Computed values

[PET-OMAD-S (machine-learned potential)] Bi2SnHg (No. 225): formation energy = 0.06 eV/atom
[PBEsol] PtPbN (No. 131): formation energy = 0.31 eV/atom
[r2SCAN+D3(BJ)] TiVPtS6 (Cm): formation energy = -1.01 eV/atom
[HSE06] ZnPbTi4N2 (P-6m2) (remark: doubtful: it includes the strain energy of another functional's geometry): formation energy = -1.01 eV/atom
[BEEF-vdW] Ir2Cr (No. 12): formation energy = -0.16 eV/atom
[PBEsol] Ti2HfN2 (No. 71): formation energy = -1.68 eV/atom
[r2SCAN+rVV10] HgSnS (Cmcm): formation energy = -0.30 eV/atom
[HSE06] NbNaTe2 (No. 187): formation energy = -0.76 eV/atom